Calculated properties

Task: estimate the DFT-PBEsol result for rutile zinc fluoride [P4₂/mnm, #136] (at p = 6 GPa).
Answer: change in volume -4.689 %

Q: What does DFT-r2SCAN give for rhombohedral germanium telluride (at p = 3 GPa)?
A: The change in volume is -7.330 %.

Q: What does DFT-PBEsol give for anti-La2O3-type Mg₃Sb₂ (at p = 3 GPa)?
A: The change in volume is -5.682 %.

Task: estimate the DFT-PBEsol result for Ti2CS [P63/mmc] (at 5 GPa).
Answer: change in volume -2.394 %

Task: estimate the DFT-PBEsol result for Hf₂Ge [I4/mcm, #140] (at p = 6 GPa).
Answer: change in volume -3.834 %

Q: What does DFT-PBEsol give for anti-CdCl2-type Cs2O [R-3m] (at 4.5 GPa)?
A: The change in volume is -20.68 %.

Task: estimate the DFT-PBEsol result for wurtzite MgSe [P63mc] (at 1.5 GPa).
Answer: change in volume -2.902 %

Task: estimate the DFT-PBEsol result for O3-NaScO2 [R-3m] (at 4 GPa).
Answer: change in volume -3.372 %

Task: estimate the DFT-PBEsol result for hcp magnesium [P6₃/mmc, #194] (at p = 8 GPa).
Answer: change in volume -14.56 %

Q: What does DFT-r2SCAN give for L11 CuPt [R3̄m, #166] (at p = 1.5 GPa)?
A: The change in volume is -0.682 %.

Q: What does DFT-PBEsol give for AlB2-type vanadium diboride [P6/mmm, #191] (at p = 10 GPa)?
A: The change in volume is -3.128 %.

Q: What does DFT-PBEsol give for tantalum nitride (TaN) [P6̄2m, #189] (at p = 9 GPa)?
A: The change in volume is -2.560 %.

Task: estimate the DFT-PBEsol result for AlB2-type yttrium diboride (at p = 8 GPa).
Answer: change in volume -4.172 %

Task: estimate the DFT-PBEsol result for hexagonal lanthanum oxide (at p = 6 GPa).
Answer: change in volume -4.595 %

Task: estimate the DFT-PBEsol result for hexagonal tantalum diboride (at p = 8 GPa).
Answer: change in volume -2.372 %

Task: estimate the DFT-PBEsol result for matlockite-type BaFCl (at p = 3 GPa).
Answer: change in volume -5.331 %